Computed values

1. Hf₃Ti₂C₂N₃ (Imm2): r2SCAN meta-GGA lattice parameter a 3.159 Å, b 4.485 Å, unit-cell parameter c 15.74 Å
2. δ-Pd2Al3 (P-3m1), Co substituting for Pd, 1 in 18: r2SCAN meta-GGA lattice parameter a 4.203 Å, unit-cell parameter c 5.149 Å, average distance from the impurity site to the 11 nearest atoms 2.602 Å, volume change per atom -0.930 %